Computed values

Within r2SCAN+rVV10, K2SeI6 (space group I4/m) is found to have a mean Bader atomic volume of potassium of 23.9 Å³, a mean Bader atomic volume of selenium of 18.9 Å³ and a mean Bader atomic volume of iodine of 46.8 Å³.
Hf2Ta3Ir (space group No. 194) was studied in r2SCAN, where its mean Bader atomic volume of hafnium equals 15.6 Å³, its mean Bader atomic volume of tantalum equals 19.1 Å³ and its mean Bader atomic volume of iridium equals 25.3 Å³.
Mg8AgAl2 (space group No. 71) was studied in r2SCAN, where its mean Bader atomic volume of magnesium equals 8.5 Å³, its mean Bader atomic volume of silver equals 53.5 Å³ and its mean Bader atomic volume of aluminum equals 53.4 Å³.
Within r2SCAN, ScPt9Ga2 (space group No. 123) is found to have a mean Bader atomic volume of scandium of 9.0 Å³, a mean Bader atomic volume of platinum of 17.0 Å³ and a mean Bader atomic volume of gallium of 10.4 Å³.
Y5Ag4Al (space group No. 123) was studied in r2SCAN, where its mean Bader atomic volume of yttrium equals 17.3 Å³, its mean Bader atomic volume of silver equals 30.2 Å³ and its mean Bader atomic volume of aluminum equals 30.2 Å³.
Hf2NbCo (space group No. 123) was studied in r2SCAN, where its mean Bader atomic volume of hafnium equals 15.9 Å³, its mean Bader atomic volume of niobium equals 22.2 Å³ and its mean Bader atomic volume of cobalt equals 18.1 Å³.
Ni2Rh2IrPt2 (space group No. 12) was studied in r2SCAN, where its mean Bader atomic volume of nickel equals 10.2 Å³, its mean Bader atomic volume of rhodium equals 13.7 Å³, its mean Bader atomic volume of iridium equals 15.7 Å³ and its mean Bader atomic volume of platinum equals 15.8 Å³.
Within r2SCAN, Pd4PtAgAu2 (space group No. 123) is found to have a mean Bader atomic volume of palladium of 15.1 Å³, a mean Bader atomic volume of platinum of 17.0 Å³, a mean Bader atomic volume of silver of 14.8 Å³ and a mean Bader atomic volume of gold of 17.2 Å³.
Within r2SCAN+rVV10, Cs5PS4Cl2 (space group No. 38) is found to have a mean Bader atomic volume of cesium of 38.8 Å³, a mean Bader atomic volume of phosphorus of 10.6 Å³, a mean Bader atomic volume of sulfur of 36.5 Å³ and a mean Bader atomic volume of chlorine of 37.0 Å³.
NaZnMoO4(OH) (space group No. 62) was studied in r2SCAN, where its mean Bader atomic volume of sodium equals 9.1 Å³, its mean Bader atomic volume of zinc equals 9.0 Å³, its mean Bader atomic volume of molybdenum equals 11.0 Å³, its mean Bader atomic volume of oxygen equals 16.0 Å³ and its mean Bader atomic volume of hydrogen equals 1.7 Å³.
Na3PuV2Se6 (space group No. 12) was studied in r2SCAN, where its mean Bader atomic volume of sodium equals 9.5 Å³, its mean Bader atomic volume of plutonium equals 20.1 Å³, its mean Bader atomic volume of vanadium equals 11.4 Å³ and its mean Bader atomic volume of selenium equals 33.2 Å³.
Within r2SCAN+rVV10, C7H6N2O3S2 (space group No. 15) is found to have a mean Bader atomic volume of carbon of 9.1 Å³, a mean Bader atomic volume of hydrogen of 4.3 Å³, a mean Bader atomic volume of oxygen of 17.9 Å³, a mean Bader atomic volume of nitrogen of 14.8 Å³ and a mean Bader atomic volume of sulfur of 14.5 Å³.